## FeC6O4Cl2·3H2O in C2/c
r2SCAN+U+rVV10 results
electron effective mass along a direction 17° from [001]: 3.8 mₑ
b-axis electron effective mass: 11 mₑ
CB effective mass me* at 17° from the a* direction: 17 mₑ

## AsHgSbSr2 in Cmc2_1
r2SCAN+rVV10 results
b-axis electron effective mass: 0.057 mₑ
me*[001]: 0.14 mₑ
electron effective mass along a: 0.14 mₑ

## C10H8Cl2Cu2N2 in P-1
r2SCAN+rVV10 results
electron effective mass at 17° from the a axis: 6.8 mₑ
effective electron mass along a direction 12° from [010]: 8.8 mₑ
electron effective mass perpendicular to the ab plane: 24 mₑ

## BrCl2Cr in C2/m
r2SCAN+U+rVV10 results
electron effective mass at 8° from [101]: 1.3 mₑ
b-axis electron effective mass: 4.7 mₑ
electron effective mass at 9° from [10−1]: 8.7 mₑ

## Li4Dy3TmS8 in R-3m
r2SCAN results
in-plane (ab) electron effective mass: 0.49 mₑ
me*[001]: 0.61 mₑ

## OSeSr2 in P4/nmm
r2SCAN+rVV10 results
in-plane (ab) electron effective mass: 0.34 mₑ
me*[001]: 1.2 mₑ

## Cs2F2HgI2 in I4/mmm
r2SCAN+rVV10 results
in-plane (ab) electron effective mass: 0.80 mₑ
me*[001]: 0.25 mₑ

## ILiO6Pb2 in C2/m
r2SCAN results
b-axis electron effective mass: 0.99 mₑ
CB effective mass me* at 16° from the a* direction: 1.3 mₑ
electron effective mass along a direction 16° from [001]: 1.6 mₑ

## RbNbS6 in Cc
r2SCAN+rVV10 results
electron m* at 9° relative to the a–b plane normal: 3.9 mₑ
b-axis electron effective mass: 8.5 mₑ
electron effective mass at 9° from the a axis: 9.2 mₑ

## Ba4MgO30Ta10 in Imm2
r2SCAN results
electron effective mass along a: 0.38 mₑ
b-axis electron effective mass: 0.47 mₑ

## K6Mg2O5 in C2/m
r2SCAN results
electron effective mass at 8° from [101]: 0.42 mₑ
electron effective mass at 9° from [10−1]: 0.47 mₑ
b-axis electron effective mass: 0.50 mₑ

## B2K3O6Y in Pnnm
r2SCAN results
electron effective mass along a: 0.43 mₑ
b-axis electron effective mass: 0.68 mₑ
me*[001]: 0.69 mₑ